{"compound": "reaction RuCp(CO)* → Ru(CO)* + (Cp)* on Ru(0001)", "method": "r2SCAN+rVV10//rev-vdW-DF2", "remark": "the same calculation in rev-vdW-DF2 missed its lab check; close to its periodic image, so may depend on the cell's size; DFT didn't follow the whole path", "forward barrier Ea,fwd, referenced to the adsorbed reactant [eV]": 0.71}
{"compound": "reaction Mo(C6H6)2* → Mo(cyclo[CCHCHCHCHCH])(C6H6)* + H* on Mo(111)", "method": "rev-vdW-DF2", "remark": "this method missed its lab check", "forward barrier Ea,fwd, referenced to the adsorbed reactant [eV]": 0.54, "ETS relative to the gas-phase reactant [eV]": -0.90}
{"compound": "RhI3* dissociation to RhI2* + I* at the (111) surface of rhodium", "method": "RPBE//rev-vdW-DF2", "forward barrier Ea,fwd, referenced to the adsorbed reactant [eV]": 0.19, "ETS relative to the gas-phase reactant [eV]": -4.17}